DFT results

Formula & Space group & Functional & Remark & Magnetic moment [Bohr magnetons per atom] \\
\hline
Ag2ScS2Cl & P-3m1 & r²SCAN & - & 0.00 \\
InTaN2 & Ima2 & r²SCAN & - & 0.00 \\
Bi1 Ce1 O1 S2 & R$\bar{3}$m & r2SCAN+rVV10 & - & 0.00 \\
P1 S1 Tm1 & Pnma & r2SCAN+rVV10 & 4f moments left out & 0.00 \\